Calculations on AlGaO3 in R3m ((0001)-plane biaxial strain: +1%) with PBEsol yield a hole mass (harmonic mean over directions) of 0.736 m_e, an energy relative to the unstrained cell of 2.793 meV/atom and a mean in-plane stress, positive in tension of 4.850 GPa. With PBE+D3(BJ)+U, we obtain for Zn6S2Se3Te in P3m1 (+4.5% shear, axes [0001] and [1-100]) a hole mass (harmonic mean over directions) of 0.320 m_e. With mBJ, we obtain for AlB2N2P in Cm a hole mass (harmonic mean over directions) of 1.348 m_e. With rSCAN, we obtain for PbSiN2 in R3m a hole mass (harmonic mean over directions) of 0.550 m_e. With PBE+D3(BJ), we obtain for WSeS in P-6m2 ([11-20] axis strained by -2.25%, remaining dimensions unchanged) a hole mass (harmonic mean over directions) of 0.854 m_e, an energy relative to the unstrained cell of 7.289 meV/atom and a uniaxial stress, positive in tension of -5.620 GPa. Calculations on OICl in R-3 with RPBE+D3 yield a hole mass (harmonic mean over directions) of 1.218 m_e. Calculations on ordered GaP0.25As0.75 in Pmm2 with PBEsol yield a hole mass (harmonic mean over directions) of 0.120 m_e. With mBJ, we obtain for ZnPbSn2O6 in Cm (remark: doubtful) a hole mass (harmonic mean over directions) of 4.259 m_e.